Calculations on a Cl atom (bonded to W) of intact adsorbed WCl5 on bare NiAl(110) (coverage 1.08 per nm²) with RPBE ΔSCF on r2SCAN+rVV10 geometries (remark: its lab check passed, but had no case like this; a charge-transfer final state, so the main line may lie higher) yield a Cl 2p3/2 core-electron binding energy (CEBE) from EF on a scale anchored to one measured line of 197.19 eV.
With PBEsol ΔSCF on r2SCAN+rVV10 geometries, we obtain for a Cl atom (in Cl2Si; bonded to Si) of reacted SiCl4 (split into Cl2Si (on O and Ru) and 2 × Cl (on Ru)) on (2×2)-O/Ru(0001) (0.25 ML, hcp hollow) (surface concentration Γ = 0.99 nm⁻²) (remark: its lab check passed, but had no case like this; other products may be lower) a Cl 2p3/2 core-electron binding energy (CEBE) from EF on a scale anchored to one measured line of 198.96 eV.
With HSE06 ΔSCF on r2SCAN+rVV10 geometries, we obtain for a Cl atom (bonded to Zr, and to Ga of the surface) of intact adsorbed ZrCl4 on bare amorphous InGaZnO4 (coverage 0.86 per nm²) (remark: its lab check passed, but had no case like this; one small patch, and a learned potential made the glass) a Cl 2p3/2 BE (vs. E_vac of the adsorbate-free surface, one-point calibration to experiment) of 204.71 eV.
Calculations on a Cl atom (bonded to Si; one of 4 alike) of intact adsorbed Si2Cl6 on bare (0001) surface of α-Al2O3 (surface concentration Γ = 0.73 nm⁻²) with PBEsol ΔSCF on r2SCAN+rVV10 geometries (remark: its lab check passed, but had no case like this; at best metastable, as a reacted form is lower) yield a Cl 2p3/2 BE (vs. E_vac of the adsorbate-free surface, one-point calibration to experiment) of 206.16 eV.
With r2SCAN ΔSCF on r2SCAN+rVV10 geometries, we obtain for a Cl atom (bonded to H, and to Hf of the surface; donating an H bond to O) of intact adsorbed HCl on hydroxylated (-111) surface of monoclinic HfO2 with 2.3 terminal and 2.3 bridging OH groups per nm² (surface concentration Γ = 0.76 nm⁻²) (remark: its lab check passed, but had no case like this; at best metastable, as a reacted form is lower) a Cl 2p3/2 BE (vs. E_vac of the adsorbate-free surface, one-point calibration to experiment) of 205.56 eV.
With r2SCAN ΔSCF on r2SCAN+rVV10 geometries, we obtain for a Cl atom (bonded to Si; one of 5 alike) of intact adsorbed Si2Cl6 on Ir(111) surface with a 1/4 ML (2×2) oxygen overlayer in fcc hollow sites (surface concentration Γ = 0.98 nm⁻²) (remark: its lab check passed, but had no case like this; at best metastable, as a reacted form is lower; a charge-transfer final state, so the main line may lie higher) a Cl 2p3/2 core-electron binding energy (CEBE) from EF on a scale anchored to one measured line of 199.87 eV.
With PBEsol ΔSCF on r2SCAN+rVV10 geometries, we obtain for a Cl atom (bonded to Zr; accepting an H bond from O; one of 4 alike) of intact adsorbed ZrCl4 on (101) surface of α-cristobalite SiO2 with a single-silanol density of 4.9 nm⁻² (surface concentration Γ = 0.61 nm⁻²) (remark: its lab check passed, but had no case like this) a Cl 2p3/2 BE (vs. E_vac of the adsorbate-free surface, one-point calibration to experiment) of 204.07 eV.
With HSE06 ΔSCF on r2SCAN+rVV10 geometries, we obtain for a surface Cl atom (bonded to Si; 1.7 Å below the adsorbate-free surface's top heavy atom) beside intact adsorbed RuO4 on silicon (100) surface in the 2×1 reconstruction with one chlorine atom bonded to each dimer atom (surface concentration Γ = 0.85 nm⁻²) (remark: its lab check passed, but had no case like this; at best metastable, as a reacted form is lower; a bond of the surface opens) a Cl 2p3/2 BE (vs. E_vac of the adsorbate-free surface, one-point calibration to experiment) of 204.73 eV.
Calculations on a Cl atom (bonded to Si and Co of the surface) of reacted SiHCl3 (split into Cl2Si (on Co and Si), H (on Si) and Cl (on Co and Si)) on clean Si-Co-Si trilayer-terminated CoSi2(111) (surface concentration Γ = 0.91 nm⁻²) with RPBE ΔSCF on r2SCAN+rVV10 geometries (remark: its lab check passed, but had no case like this; other products may be lower) yield a Cl 2p3/2 core-electron binding energy (CEBE) from EF on a scale anchored to one measured line of 198.82 eV.
With PBEsol ΔSCF on r2SCAN+rVV10 geometries, we obtain for a Cl atom (bonded to 2 Ti of the surface) of adsorbed atomic Cl on bare C54-TiSi2(001) (coverage 0.64 per nm²) (remark: its lab check passed, but had no case like this; the thin slab distorts; the surface is metastable, as it has a lower form; includes a rearrangement of the slab; a bond of the surface opens) a Cl 2p3/2 core-electron binding energy (CEBE) from EF on a scale anchored to one measured line of 198.80 eV.
Calculations on a Cl atom (bonded to H, and to Mo of the surface) of intact adsorbed HCl on adsorbate-free Mo(110) (surface concentration Γ = 0.89 nm⁻²) with r2SCAN ΔSCF on r2SCAN+rVV10 geometries (remark: at best metastable, as a reacted form is lower) yield a Cl 2p3/2 core-electron binding energy (CEBE) from EF on a scale anchored to one measured line of 200.76 eV.
Calculations on a Cl atom (in Cl3MoO; bonded to Mo, and to Cu of the surface; one of 2 alike) of the adsorbed product of the step MoOCl4 → MoOCl3* + Cl* on adsorbate-free Cu(111) (surface concentration Γ = 1.14 nm⁻²) with RPBE ΔSCF on r2SCAN+rVV10 geometries (remark: its lab check passed, but had no case like this; may be in another magnetic state; the product may have lower forms) yield a Cl 2p3/2 core-electron binding energy (CEBE) from EF on a scale anchored to one measured line of 198.33 eV.
Calculations on a Cl atom (in Cl5Si2; bonded to Si; one of 5 alike) of reacted Si2Cl6 (split into Cl5H2NSi2 (with NH2 from the slab, with no bond to the surface) and Cl (on Al)) on AlN(0001), with NH2 on three in four of the top Al atoms and NH3 on the rest (coverage 1.00 per nm²) with HSE06 ΔSCF on r2SCAN+rVV10 geometries (remark: its lab check passed, but had no case like this; the slab has an unscreened polarization field; the slab's own field lowers the top's lines by roughly 0.55 eV against the substrate's; other products may be lower) yield a Cl 2p3/2 BE (vs. E_vac of the adsorbate-free surface, one-point calibration to experiment) of 204.62 eV.
Calculations on a Cl atom (bonded to 3 In of the surface) of the adsorbed product of the step MoO2Cl2 → MoO2Cl* + Cl* on In2O3(111) (bixbyite, clean surface) (surface concentration Γ = 0.56 nm⁻²) with PBEsol ΔSCF on r2SCAN+rVV10 geometries (remark: its lab check passed, but had no case like this; the product may have lower forms) yield a Cl 2p3/2 BE (vs. E_vac of the adsorbate-free surface, one-point calibration to experiment) of 204.51 eV.
With PBEsol ΔSCF on r2SCAN+rVV10 geometries, we obtain for a Cl atom (bonded to W) of intact adsorbed WOCl4 on clean NiSi(010) slab (Miller indices referred to the Pnma cell with b shortest) (surface concentration Γ = 0.89 nm⁻²) (remark: its lab check passed, but had no case like this; the thin slab distorts; the surface is metastable, as it has a lower form; at best metastable, as a reacted form is lower; a charge-transfer final state, so the main line may lie higher) a Cl 2p3/2 core-electron binding energy (CEBE) from EF on a scale anchored to one measured line of 198.02 eV.
With PBEsol ΔSCF on r2SCAN+rVV10 geometries, we obtain for a Cl atom (in Cl3Ti; bonded to Ti) of the adsorbed product of the step TiCl4 → TiCl3* + Cl* on adsorbate-free Rh(111) (surface concentration Γ = 1.01 nm⁻²) (remark: its lab check passed, but had no case like this; the product may have lower forms) a Cl 2p3/2 core-electron binding energy (CEBE) from EF on a scale anchored to one measured line of 197.99 eV.
With PBEsol ΔSCF on r2SCAN+rVV10 geometries, we obtain for a Cl atom (in Cl3Hf; bonded to Hf; Cl-Hf 2.38 Å) of reacted HfCl4 (split into Cl3Hf (on Al and Ru) and Cl (on Al and Ru)) on bare RuAl (110) substrate (surface concentration Γ = 1.00 nm⁻²) (remark: its lab check passed, but had no case like this; other products may be lower) a Cl 2p3/2 core-electron binding energy (CEBE) from EF on a scale anchored to one measured line of 198.67 eV.
Calculations on a Cl atom (in Cl3Hf; bonded to Hf, and to Pt of the surface) of the adsorbed product of the step HfCl4 → HfCl3* + Cl* on adsorbate-free Pt(111) (surface concentration Γ = 0.94 nm⁻²) with PBEsol ΔSCF on r2SCAN+rVV10 geometries (remark: its lab check passed, but had no case like this; the program warned about the relaxation's electronic state; the product may have lower forms) yield a Cl 2p3/2 core-electron binding energy (CEBE) from EF on a scale anchored to one measured line of 198.07 eV.
Calculations on a Cl atom (bonded to In of the surface) of reacted HCl (split into Cl (on In) and H (on P)) on bare InP (110) substrate (surface concentration Γ = 0.68 nm⁻²) with PBEsol ΔSCF on r2SCAN+rVV10 geometries (remark: its lab check passed, but had no case like this; other products may be lower) yield a Cl 2p3/2 BE (vs. E_vac of the adsorbate-free surface, one-point calibration to experiment) of 202.44 eV.
Calculations on a Cl atom (bonded to Si; accepting an H bond from N; Cl-Si 2.21 Å) of intact adsorbed SiHCl3 on a-Si3N4 with 4.3 NH2/nm² and 4.3 NH/nm² (surface concentration Γ = 0.86 nm⁻²) with r2SCAN ΔSCF on r2SCAN+rVV10 geometries (remark: its lab check passed, but had no case like this; one small patch, and a learned potential made the glass; the surface is metastable, as it has a lower form) yield a Cl 2p3/2 BE (vs. E_vac of the adsorbate-free surface, one-point calibration to experiment) of 202.76 eV.